Calculated properties

crystal & symmetry & system & theory & remark & result \\
\hline
BaZrFe4P4 & C2/m & (100) biaxial strain, ε = -1.6% & PBE & - & maximum distance from Zr to its first-shell neighbors 3.297 Å; out-of-plane strain normal to (100) 6.165 % \\
Zr2Br3Cl5 & P1 & -2% biaxial strain in the (001) plane & PBE+D3(BJ) & - & maximum distance from Zr to its first-shell neighbors 2.821 Å; out-of-plane strain normal to (001) 1.853 % \\
Co4HfZrSi4 & Cmmm & under an applied pressure of 2.5 GPa & PBE & - & maximum distance from Zr to its first-shell neighbors 3.043 Å; volume change -1.281 % \\
Hf2ZrVO8 & Cmmm & (001) biaxial strain, ε = -1.2% & r2SCAN & - & maximum distance from Zr to its first-shell neighbors 2.113 Å; out-of-plane strain normal to (001) 0.912 % \\
Ba3ZrTi2O9 & Pmm2 & (001) biaxial strain, ε = +2.4% & r2SCAN & - & maximum distance from Zr to its first-shell neighbors 2.195 Å; out-of-plane strain normal to (001) -1.904 % \\
ScNbZr2F6 & Amm2 & - & rVV10 & doubtful: the cell's symmetry or starting geometry may have kept it from a lower structure & maximum distance from Zr to its first-shell neighbors 2.402 Å \\
ZrO2 & Pca21 & (100) biaxial strain, ε = -1.2% & PBE & - & maximum distance from Zr to its first-shell neighbors 2.284 Å; out-of-plane strain normal to (100) 0.809 % \\
ZrTi2N3 & Immm & +1% biaxial strain in the (001) plane & r2SCAN & - & maximum distance from Zr to its first-shell neighbors 2.239 Å; out-of-plane strain normal to (001) -0.632 % \\
ordered Zr0.25Ti0.75N & Cmmm & +2% [100] uniaxial strain & r2SCAN & - & maximum distance from Zr to its first-shell neighbors 2.257 Å; mean lateral strain ε_lat -0.460 % \\
HfZrO4 & Pc & -1% uniaxial strain along [100] & PBE & - & maximum distance from Zr to its first-shell neighbors 2.288 Å; mean lateral strain ε_lat 0.267 % \\
KScZr2O6 & Pmm2 & under an applied pressure of 6 GPa & PBEsol & - & maximum distance from Zr to its first-shell neighbors 2.082 Å; volume change -5.678 % \\
SnPbZr2O6 & Pmm2 & - & PBE & - & maximum distance from Zr to its first-shell neighbors 2.391 Å \\
HfZrAs4 & Pmn21 & +3% biaxial strain in the (100) plane & LDA & - & maximum distance from Zr to its first-shell neighbors 3.026 Å; out-of-plane strain normal to (100) -2.076 % \\
Hf3ZrO8 & Amm2 & -2% uniaxial strain along [001] & r2SCAN & - & maximum distance from Zr to its first-shell neighbors 2.079 Å; mean lateral strain ε_lat 0.217 % \\
Pb2ZrSnO6 & Pmm2 & (010) biaxial strain, ε = +1.2% & PBEsol & - & maximum distance from Zr to its first-shell neighbors 2.262 Å; out-of-plane strain normal to (010) -0.741 % \\
SrPbZrTiO6 & Pmm2 & +1.5% uniaxial strain along [001] & PBE & - & maximum distance from Zr to its first-shell neighbors 2.349 Å; mean lateral strain ε_lat -0.346 % \\
Hf2ZrSnO8 & P1 & +2.4% uniaxial strain along [001] & PBEsol & - & maximum distance from Zr to its first-shell neighbors 2.363 Å; mean lateral strain ε_lat -0.644 % \\
Zr2SiGe & Pmn21 & - & PBEsol & - & maximum distance from Zr to its first-shell neighbors 2.986 Å \\
LiZr2NiIn & Cmmm & (001) biaxial strain, ε = +0.5% & PBE & - & maximum distance from Zr to its first-shell neighbors 3.521 Å; out-of-plane strain normal to (001) -0.523 % \\
ordered Zr0.5Ti4.5Ge3 & Amm2 & (010) biaxial strain, ε = +1.6% & PBEsol & - & maximum distance from Zr to its first-shell neighbors 3.243 Å; out-of-plane strain normal to (010) -1.016 % \\
ordered Hf1.5Zr1.5N2 & C2/m & +3% [001] uniaxial strain & PBE & - & maximum distance from Zr to its first-shell neighbors 2.336 Å; mean lateral strain ε_lat -0.659 % \\
ordered Zr0.25Ti0.75O2 & Immm & (001) biaxial strain, ε = +2% & r2SCAN & - & maximum distance from Zr to its first-shell neighbors 2.116 Å; out-of-plane strain normal to (001) -0.669 % \\
HfZrW2Mo2 & Imm2 & +1.5% biaxial strain in the (001) plane & PBEsol & - & maximum distance from Zr to its first-shell neighbors 3.288 Å; out-of-plane strain normal to (001) -1.613 % \\
ZrTaSiGe & Pmm2 & -0.5% biaxial strain in the (010) plane & PBEsol & - & maximum distance from Zr to its first-shell neighbors 3.177 Å; out-of-plane strain normal to (010) 0.485 % \\
PbZrO3 & Pnma & +1% [010] uniaxial strain & PBEsol & - & maximum distance from Zr to its first-shell neighbors 2.115 Å; mean lateral strain ε_lat -0.319 % \\
HfZr5N6 & C2/m & +0.5% [010] uniaxial strain & PBEsol & - & maximum distance from Zr to its first-shell neighbors 2.306 Å; mean lateral strain ε_lat -0.138 % \\
Hf3Zr2CN4 & Immm & - & PBEsol & - & maximum distance from Zr to its first-shell neighbors 2.292 Å \\
Hf2ZrTiO8 & Pmm2 & (001) biaxial strain, ε = +2% & PBE & - & maximum distance from Zr to its first-shell neighbors 2.095 Å; out-of-plane strain normal to (001) -3.112 % \\
CaZrCo4Si4 & C2/m & -1.5% uniaxial strain along [010] & PBEsol & - & maximum distance from Zr to its first-shell neighbors 3.080 Å; mean lateral strain ε_lat 0.454 % \\
Hf2Zr3Ti2N7 & C2/m & -1% [001] uniaxial strain & PBEsol & - & maximum distance from Zr to its first-shell neighbors 2.282 Å; mean lateral strain ε_lat 0.239 % \\
BaSrZr2O6 & Amm2 & - & PBEsol & - & maximum distance from Zr to its first-shell neighbors 2.110 Å \\
FeOCl-type ZrNBr & - & (001) biaxial strain, ε = -1.6% & r²SCAN+D3(BJ) & - & maximum distance from Zr to its first-shell neighbors 2.138 Å; out-of-plane strain normal to (001) 1.373 % \\